{"formula": "two-atom system of uncharged Mn and Sn in free space", "case": "lowest state found, impact parameter b = 0, vs. E_cm", "xc": "scalar-relativistic ωB97M-V", "remark": "not checked against measurements", "distance of closest approach at 1 eV [Å]": 2.048, "distance of closest approach at 3 eV [Å]": 1.901, "distance of closest approach at 10 eV [Å]": 1.662, "distance of closest approach at 30 eV [Å]": 1.406, "distance of closest approach at 100 eV [Å]": 1.114, "distance of closest approach at 300 eV [Å]": 0.851}
{"formula": "rutile phase of TiO2", "case": "space group C2, (100) layer strained 25% of the way from its unstrained lattice to that of MoO2", "xc": "DFT (PBEsol)", "remark": "not checked against measurements; its symmetry isn't settled", "total-energy difference (strained minus stress-free cell) [meV per formula unit]": 8.8, "mean of the two in-plane principal stresses (tension taken as positive) [GPa]": -2.0, "in-plane epitaxial strain applied through basal lattice constant a (positive for tension) [%]": 1.37, "in-plane strain imposed via lattice parameter c (positive = tensile) [%]": -1.41}
{"formula": "aqueous-phase reaction of HF2⁻ with the hydrogen-terminated Si10 cage that cleaves the SiF-Si bond at a corner representing the (111) surface", "case": "3 added explicit waters, c(etchant) = 1 mol/L, along the associative path", "xc": "PBE0-D3(BJ)/SMD//B3LYP-D4", "remark": "this method missed its lab check", "Gibbs free energy of the reactant complex relative to the separated reactants at 25 °C [kJ/mol]": 29.6, "free energy of the Si–F bond-forming transition state TS1 relative to the isolated reactants at 25 °C [kJ/mol]": 52.6, "ΔG(INT1, adduct) at 25 °C relative to separated reactants [kJ/mol]": 39.9, "ΔG(separated reactants → Int2) at 25 °C, with the bond cleaved and a new substituent on the central atom [kJ/mol]": 70.5, "G_rel of the 3rd TS (2 H transfers, T = 25 °C, separated reactants as reference) [kJ/mol]": 89.5, "G(product complex) − G(separated reactants) at 25 °C [kJ/mol]": -48.7}
{"formula": "gas-phase dissociative electron attachment e⁻ + GaH2(SiMe3) → GaH2 + SiMe3⁻", "xc": "r2SCAN-D4//ωB97X-D3(BJ)", "remark": "not checked against measurements", "thermochemical reaction threshold ΔE(0 K) [eV]": 2.08}
{"formula": "reaction Ir(chd)* + O* → Ir(cyclo[CH2CHCHCHCHCH])* + OH* on Ir(211)", "case": "chd: 1,3-cyclohexadiene", "xc": "harmonic transition-state theory on rev-vdW-DF2", "remark": "this method missed its lab check on barriers", "log10 of the forward reaction rate per site in s⁻¹ at unit coverages and 200 °C": -0.9, "log10 of the forward reaction rate per site in s⁻¹ at unit coverages and 300 °C": 1.7, "log10 of the forward reaction rate per site in s⁻¹ at unit coverages and 400 °C": 3.5, "log10 of the backward rate constant in site⁻¹ s⁻¹ at 300 °C and unit coverages": -0.9}
{"formula": "hydroxylated monoclinic ZrO2(-111) with 4.5×10¹⁴ cm⁻² bridging OH groups", "case": "reaction O-H* + SiMe3(NMe2) → O-SiMe3* + HNMe2 (first ligand exchange), A = 1.33 nm² per surface cell", "xc": "r2SCAN+rVV10", "interatomic distance of the newly created Si-O bond in the reaction product [Å]": 1.65}
{"formula": "SiC", "sg": "P63mc", "case": "recoiling Si atom, 4H polytype, on one of the polytype's inequivalent sites, bonded to 4 C, 192-atom cell at 0 K, kicked about 3° off [10-10], 17° from pointing at a bonded neighbour, on a line that passes 0.5 Å from the C atom 1.8 Å ahead, one trajectory after a recoil of 24.8 eV", "xc": "PBEsol on r2SCAN geometries", "remark": "not checked against measurements", "trajectory maximum of E_pot − E_pot(perfect crystal) [eV]": 19.83}
{"formula": "amorphous phase of In-Ga-Zn-O with 3:2:1 cation stoichiometry", "case": "Ga atom (bonded to 4 O at 1.81 to 1.94 Å), pristine, quenched model 1", "xc": "HSE06 on r2SCAN geometries", "remark": "such values missed their lab check; a learned potential made the glass", "gallium-71 quadrupolar coupling C_Q [MHz]": -23.5}
{"formula": "oxygen vacancy near the a-SiO2/a-InGaZnO4 interface", "case": "1.3 Å into the amorphous InGaZnO4 from interface 1, total charge +1, reaction: H in the O vacancy → the vacancy + H on a nearby anion", "xc": "HISS", "remark": "one path at one site in one model; not checked against measurements", "E_TS − E_IS [eV]": 1.81}
{"formula": "tetragonal P42/nmc HfO2 with Ba substituting 3.12% of the cation sites and charge-compensating vacancies on 1.56% of the O sites", "case": "in-plane cell vectors of the polar phase's (001) plane scaled by +2% biaxial strain, own orientation of lowest energy, one special quasi-random Hf31BaO63 cell", "xc": "r2SCAN+rVV10", "remark": "the tetragonal cell is distorted, and is tetragonal only on average", "cell volume per cation [Å³]": 34.58, "σ_in-plane, mean (+ tensile, − compressive) [GPa]": 5.7}
{"formula": "C54 TiSi2 with As substituted on Si sites at the (113) twin boundary", "case": "1 solute atom per 0.72 nm², axes chosen with a < b < c", "xc": "DFT (r2SCAN)", "remark": "not checked against measurements; the fracture surfaces are metastable", "solute-induced change in the work of separation per solute atom in the Rice-Wang model, lowest-energy site on either fracture surface (negative = embrittling) [eV]": -1.03, "ΔW_sep per unit area with the solute on its preferred fracture surface, at the most stable site [J m-2]": -0.23, "surface segregation energy from a substitutional site in bulk TiSi2, solute at its most stable site on either fracture surface (negative if bound) [eV]": -1.23}
{"formula": "the reaction Mo(N(CH3)2)* → Mo* + N(CH3)2* on Si-terminated Mo5Si3(110)", "xc": "harmonic transition-state theory on RPBE//rev-vdW-DF2", "log10 of the forward rate constant in s⁻¹ at 200 °C": -4.0, "log10 of the forward rate constant in s⁻¹ at 300 °C": -1.2, "log10 of the forward rate constant in s⁻¹ at 400 °C": 0.8, "log10 of the backward rate constant in site⁻¹ s⁻¹ at 300 °C and unit coverages": 7.5}
{"formula": "diamond-cubic Ge", "sg": "Fd-3m", "case": "Cu on Ge's site, net spin 1 μB at charge -2 and 0 μB at charge -3", "xc": "DD-r2SCAN", "remark": "such values missed their lab check", "Franck–Condon energy E_FC in final charge state -2, from the ground-state geometry of initial charge state -3 [eV]": 0.06, "Huang-Rhys parameter for charge state -2, from the relaxed geometry of charge state -3": 4.8, "ħΩ (charge -2, -2/-3 configuration coordinate) [meV]": 11, "Franck–Condon energy E_FC in final charge state -3, from the ground-state geometry of initial charge state -2 [eV]": 0.07, "Huang-Rhys parameter for charge state -3, from the relaxed geometry of charge state -2": 5.7, "ħΩ (charge -3, -2/-3 configuration coordinate) [meV]": 12}
{"formula": "one F atom replacing one O atom in a-InGaZnO4 cooled at a rate of 270 K ps⁻¹", "case": "where the host O had bonds of 1.80 Å to Ga and 2.16 and 2.17 Å to In, Fermi level at the bottom of the conduction band, with respect to 1/2 F2 and 1/2 O2", "xc": "hybrid DFT (HSE06)", "remark": "a learned potential made the glass; not checked against measurements; one site in one model", "formation energy in charge state +1 [eV]": -0.38, "formation energy in charge state -1 [eV]": 0.10}
{"formula": "two-atom system of uncharged Cl and Cu in free space", "case": "zero of energy at infinitely separated atoms, lowest electronic state obtained", "xc": "scalar-relativistic ωB97M-V", "remark": "not checked against measurements", "pair interaction energy at an interatomic distance of 1.8 Å [eV]": -3.175}
{"formula": "gas-phase ligand-exchange reaction Rh(CH2CHCH2)3 + SiH2I2 → Rh(CH2CHCH2)2I + SiH2ICH2CHCH2", "xc": "transition-state theory with Eckart tunneling on ωB97M-V//ωB97X-D3(BJ)", "remark": "not checked against measurements", "log10(k_∞/cm³ molecule⁻¹ s⁻¹) at 100 °C": -19.2, "log10(k_∞/cm³ molecule⁻¹ s⁻¹) at 200 °C": -18.6, "log10(k_∞/cm³ molecule⁻¹ s⁻¹) at 300 °C": -18.1, "log10(k_∞/cm³ molecule⁻¹ s⁻¹) at 400 °C": -17.8}
{"formula": "L12 Al3Sc", "sg": "Pm-3m", "case": "Cd on Al's site", "xc": "RPBE", "remark": "not checked against measurements", "V_rel [Å³]": 6.4, "minimum dE_f/dε over defect orientations for biaxial tensile strain in the (001) plane [meV/%]": -61, "maximum dE_f/dε over defect orientations for biaxial tensile strain in the (001) plane [meV/%]": -47, "dE_f/dε for uniaxial stress ∥ [100] (ε > 0 in tension, min. over orientations) [meV/%]": -25, "strain derivative of the defect formation energy for uniaxial stress along [100] (tensile strain positive), maximum over defect orientations [meV/%]": -14}
{"formula": "F⁻-induced Si–Ge bond scission in the SiGe model cluster SiH(GeH3)F-GeH3 in water", "case": "3 added explicit waters, c(etchant) = 1 mol/L, along the associative path", "xc": "PBE0-D3(BJ)/SMD//B3LYP-D4", "remark": "this method missed its lab check; the change with temperature is unreliable; ωB97M-V's barriers for Ge and SiGe are far above those from measured etch rates", "decadic logarithm of the Eyring–Polanyi rate per bond in s⁻¹ at 80 °C with etchant at 1 mol dm⁻³": 3.8}
{"formula": "rs-GaN with 8.33 cation% Li and 8.33 cation% Nb", "case": "no applied stress, one SQS realization with cell contents Ga40Li4Nb4N48", "xc": "DFT (LDA)", "remark": "not checked against measurements", "lattice parameter a [Å]": 4.211}
{"formula": "NH2⁻ formation from gaseous W(NH2)3 by electron-induced ion-pair dissociation, leaving W(NH2)2⁺", "xc": "r2SCAN-D4//ωB97X-D3(BJ)", "remark": "not checked against measurements", "thermochemical reaction threshold ΔE(0 K) [eV]": 9.88}
{"formula": "silicon (100)-(2×1) surface, dimer dangling bonds each saturated by one H", "case": "reaction Si-H* + Si2Cl6 → Si-Si(SiCl3)Cl2* + HCl (ligand exchange on a hydrogen-ended surface; SiCl3 = trichlorosilyl), A = 1.18 nm² per surface cell", "xc": "RPBE//r2SCAN+rVV10", "remark": "not checked against measurements", "adsorption energy of the reactant before it reacts (negative values mean binding) [eV]": 0.56, "energy of reaction between isolated reactants and isolated products [eV]": 1.09, "ΔE_rxn from the separated reactants to the separated products, at the most favourable site found [eV]": 0.99, "reaction energy from separated reactants to adsorbed products, before desorption [eV]": 1.70, "energy cost of desorbing the gaseous product from the surface [eV]": -0.61}
{"formula": "Si27C18O45H54 supercell representing low-k OSG (SiCOH) with 2 terminal methyls per 3 Si", "case": "reaction Si-CH3 + HBr → Si-Br + CH4 of one molecule with one Si-CH3 bond, attack on Si bonded to 3 O and 1 C, cleaving one 1.85 Å bond to C that carries 3 H and 1 Si, at 111°, 111° and 111° to that bond, site chosen for low product energy", "xc": "r2SCAN on r2SCAN+rVV10 geometries", "remark": "the same calculation in r2SCAN+rVV10 missed its lab check on reaction energies; the glass is a bond-switching model", "final-state energy relative to the free reactant molecule and pristine glass (by-product in the gas phase, negative if exoergic) [eV]": -1.07}
{"formula": "vacuum-separated HfO2 (001) slab containing 6 cation planes and constructed from the non-centrosymmetric orthorhombic structure (space group Pca2_1)", "case": "c as the polar axis, H⁺ adsorbed on the negative surface and O exchanged for N on the positive surface, 1 of each per cell of area 26 Å²", "xc": "r2SCAN+rVV10", "remark": "not checked against measurements", "distance between cation planes 1 and 2, counting from the positively polarised side [Å]": 2.229, "distance between cation planes 2 and 3, counting from the positively polarised side [Å]": 2.543, "distance between cation planes 3 and 4, counting from the positively polarised side [Å]": 2.494, "distance between cation planes 4 and 5, counting from the positively polarised side [Å]": 2.530, "distance between cation planes 5 and 6, counting from the positively polarised side [Å]": 2.486}
{"formula": "clean RuAl(110)", "case": "Cl atom (bonded to Al and 2 Ru of the surface; one of 2 alike) of reacted SiCl4 (split into Cl2Si (on Ru) and 2 × Cl (on Al and Ru)), adsorbed at a surface density of 1.00 × 10¹⁴ per cm²", "xc": "PBEsol ΔSCF on r2SCAN+rVV10 geometries", "remark": "not checked against measurements; other products may be lower", "ΔE_B(Cl 2p3/2) relative to Si-bonded Cl in SiCl4 gas with the surface's pre-adsorption work function added [eV]": -2.93}
{"formula": "clean Cu(111)", "case": "reaction C4H10O3P* + H2 → BuPO3H2 + H* at a full inhibitor layer of butylphosphonic acid (bound by BuPO3H2 → PC4H10O3* + ½ H2; 5.4 per nm²), lateral cell area 1.48 nm², under 10 Pa of gas", "xc": "transition-state theory on optB88-vdW//r2SCAN+rVV10", "remark": "r2SCAN+rVV10 missed its lab check on layers' densities and losses; includes a rearrangement of the surface; other bonds change too; the saddle may be that of another motion; the top comes before the co-reactant splits", "common logarithm of the net per-site reaction rate in s⁻¹ at 150 °C, competition from other reactions ignored": -10.3, "common logarithm of the net per-site reaction rate in s⁻¹ at 250 °C, competition from other reactions ignored": -7.5, "common logarithm of the net per-site reaction rate in s⁻¹ at 350 °C, competition from other reactions ignored": -5.8, "common logarithm of the net per-site reaction rate in s⁻¹ at 450 °C, competition from other reactions ignored": -4.5}
{"formula": "Ru", "sg": "#194", "case": "under [0001] uniaxial tensile stress", "xc": "DFT (r2SCAN)", "volume strain ε_V in tension at ε = 1% [%]": 0.5, "volume strain ε_V in tension at ε = 2.5% [%]": 1.4, "volume strain ε_V in tension at ε = 5% [%]": 2.9}
{"formula": "two-atom system of uncharged Cu and La in free space", "case": "CM-frame energies, classical scattering off the repulsive wall of the lowest electronic state found", "xc": "scalar-relativistic r2SCAN", "remark": "not checked against measurements", "momentum transfer cross-section σ_mt at a collision energy of 100 eV [Å²]": 4.25, "momentum transfer cross-section σ_mt at a collision energy of 300 eV [Å²]": 2.76, "momentum transfer cross-section σ_mt at a collision energy of 1000 eV [Å²]": 1.58, "momentum transfer cross-section σ_mt at a collision energy of 3000 eV [Å²]": 0.845}
{"formula": "an isolated pair of neutral Cr and Xe atoms", "case": "lowest electronic state found, relative to the separate atoms", "xc": "scalar-relativistic MP2", "remark": "not checked against measurements", "pair interaction energy at an interatomic distance of 2 Å [eV]": 4.071, "pair interaction energy at an interatomic distance of 2.2 Å [eV]": 1.854, "pair interaction energy at an interatomic distance of 2.4 Å [eV]": 0.849, "pair interaction energy at an interatomic distance of 2.6 Å [eV]": 0.401, "pair interaction energy at an interatomic distance of 2.8 Å [eV]": 0.198, "pair interaction energy at an interatomic distance of 3 Å [eV]": 0.098}
{"formula": "amorphous In-Ga-Zn oxide (In:Ga:Zn = 1:2:1)", "case": "Zn atom (neighbours O at 1.92, 1.94, 1.97 and 2.02 Å; nearest metal Zn at 2.93 Å; 4.67 Å from the defect) at an O vacancy (charge +1; the missing O was bonded to 3 Ga; nearest metals Ga at 1.7 Å, Ga at 2.7 Å, Ga at 3.2 Å, Zn at 3.3 Å and Zn at 3.4 Å)", "xc": "LAK on r2SCAN geometries", "remark": "not checked against measurements; a learned potential made the glass; the isotropic part lacks core polarization; this form is never the stable one in HSE06", "zinc-67 isotropic hyperfine constant [MHz]": 14.7, "⁶⁷Zn HFC tensor principal value of least magnitude [MHz]": 14.0, "⁶⁷Zn hyperfine principal value (intermediate in magnitude) [MHz]": 14.1, "principal value of A(⁶⁷Zn) with the largest magnitude [MHz]": 16.1}
{"formula": "A-type La2O3", "case": "oxygen interstitial (O_i), charge +1, spin 1/2, about Ci symmetry, nucleus: La with 7 O at 2.29 to 2.73 Å, 2.58 Å from the atom with the most spin, mean of 2 alike", "xc": "PBEsol on HSE06 geometries", "remark": "this charge is never the stable one", "spin density integrated over the atom's Voronoi cell [electrons]": -0.001}
{"formula": "amorphous phase of In-Ga-Zn-O with 1:3:6 cation stoichiometry", "case": "O atom (bonded to 1 Ga and 3 Zn; 2.85 Å from the defect) at interstitial H (charge -1; as a hydroxyl; nearest metals Zn at 2.5 Å, Ga at 2.5 Å, In at 2.6 Å, Zn at 2.6 Å and Zn at 2.9 Å)", "xc": "HSE06 on r2SCAN geometries", "remark": "such values missed their lab check; a learned potential made the glass; metals trap two of the electrons, and in HSE06 such forms are almost never as stable as charge +1; includes a lasting rearrangement of the glass", "electric quadrupole coupling constant C_Q of the O-17 nucleus [MHz]": -3.00}
{"formula": "α-cristobalite SiO2(101) with 4.9 single silanols per nm²", "case": "reaction O-InMe2* + NH2 → O-InMe(CH2)* + NH3 (hydrogen abstraction by a radical; following O-H* + InMe3 → O-InMe2* + CH4; the grafted In is bonded to one O and one OH of the surface), 1.63 nm² cell", "xc": "r2SCAN+rVV10", "highest occupied level of the slab relative to the vacuum level after the reaction and removal of any gaseous product [eV]": -5.92, "post-reaction slab LUMO (vs. vacuum, any volatile product removed) [eV]": -2.76, "change in outward dipole moment per cell from the pre-reaction to the post-reaction surface (any gaseous product removed) [e Å]": -0.04}